Simulation summary

H loss from Si3H8* to give SiH3SiHSiH3* and H* on the Si-terminated (10-12) facet of NbSi2 already carrying 9.1 Cl adatoms per nm² (1.53 nm² cell) was studied in RPBE//rev-vdW-DF2 (remark: the layer has a lower arrangement that the search missed; the barrier may be too high, as the path starts above the reactants' lowest state; the surface itself rearranges; the layer rearranges into a higher form than its reference, and a lower one may exist; the search may have missed a lower arrangement of the layer; may include a further rebuilding of the surface; it binds differently on the clean surface), where its energy of the transition state less that on the clean surface, both relative to the gas equals 3.01 eV.

Diffusion of the Ta_Nb-V_Nb complex in Nb (path: the lowest for long-range travel) was studied in RPBE (remark: an unconfirmed saddle; the same calculation in PBEsol missed its lab check), where its migration volume (positive if pressure raises the barrier) equals -0.2 Å³, its slope of the migration barrier with tensile biaxial strain in the (110) plane (minimum over orientations) equals -75 meV/%, its slope of the migration barrier with tensile biaxial strain in the (110) plane (maximum over orientations) equals 77 meV/% and its slope of the migration barrier with tensile strain under uniaxial stress along [100] equals 1 meV/%.

Within HSE06-D3(BJ)//r2SCAN+rVV10, the reaction O-GaMe2* + O3 → O-GaMe(OOOMe)* (oxidant's insertion; following O-H* + GaMe3 → O-GaMe2* + CH4; the grafted Ga is bonded to one O and one OH of the surface) on α-cristobalite SiO2(101) with 4.9 single silanols per nm² (1.63 nm² cell) (remark: not checked against measurements; a higher saddle may lie on the way; a lower path may exist; one determinant describes ozone poorly; the saddle covers only a later part of the step; the saddle may be that of another motion) is found to have an activation barrier (from the start of the path) of 0.03 eV and a transition-state energy (relative to the separated reactants) of -0.41 eV.

Within r2SCAN, an O atom (neighbours Ga at 1.91 Å (which has 4 O), Ga at 1.94 Å (5 O), Ga at 2.04 Å (5 O), In at 2.51 Å (6 O); 2.64 Å from the defect) at an O vacancy holding one H (charge +1; as H on metal; the missing O was bonded to 2 Ga; nearest metals Ga at 1.8 Å, Ga at 2.4 Å, Zn at 2.7 Å, Ga at 2.9 Å and Zn at 3.0 Å) in amorphous In-Ga-Zn-O (In:Ga:Zn = 1:4:1) (remark: such values missed their lab check; a learned potential made the glass) is found to have a quadrupole coupling C_Q of ¹⁷O of 3.88 MHz and a field-gradient asymmetry η of 0.78.

Within r2SCAN, an O atom (bonded to 3 Ga; 3.73 Å from the defect) at interstitial H (charge -1; as a hydroxyl; nearest metals Ga at 2.5 Å, Ga at 2.6 Å, In at 2.6 Å, Ga at 2.8 Å and In at 2.8 Å) in amorphous In-Ga oxide (In:Ga = 1:2) (remark: not checked against measurements; a learned potential made the glass; metals trap two of the electrons, and in HSE06 such forms are almost never as stable as charge +1; includes a lasting rearrangement of the glass; without the cell's charged background, about 0.2 eV higher per unit of positive charge; with the core hole its sign may differ) is found to have an initial-state O 1s binding-energy shift (relative to its element's mean in the defect-free film) of -0.03 eV and an initial-state O 1s binding-energy shift (relative to the same atom without the defect) of 0.07 eV.

Within r2SCAN, an O atom (bonded to 2 Ga; to 3 Ga without the defect; 1.68 Å from the defect) at interstitial H (charge -1; as a hydroxyl; nearest metals Ga at 2.3 Å, Zn at 2.5 Å, In at 2.6 Å, Ga at 3.1 Å and In at 3.1 Å) in amorphous In-Ga-Zn-O (In:Ga:Zn = 2:3:1) (remark: not checked against measurements; a learned potential made the glass; metals trap two of the electrons, and in HSE06 such forms are almost never as stable as charge +1; includes a lasting rearrangement of the glass; without the cell's charged background, about 0.2 eV higher per unit of positive charge; with the core hole its sign may differ) is found to have an initial-state O 1s binding-energy shift (relative to its element's mean in the defect-free film) of -0.46 eV and an initial-state O 1s binding-energy shift (relative to the same atom without the defect) of -0.66 eV.

CH2OH adsorbed on Ru(0001) with a precoverage of 2.9 PF3 nm⁻² (1.02 nm² cell) was studied in rev-vdW-DF2, where its net Bader charge on the adsorbate equals -0.19 e, its work function change on adsorption equals -0.33 eV and its highest harmonic wavenumber of the adsorbate equals 3540 cm-1.

the encounter complex of TaI5 and HN(CH3)2 in the gas-phase protolysis yielding Ta(N(CH3)2)I4 and HI (singlet) was studied in PW6B95-D3(BJ)//ωB97X-D3(BJ) (remark: not checked against measurements), where its enthalpy at 298 K relative to the separated reactants equals -112.2 kJ/mol.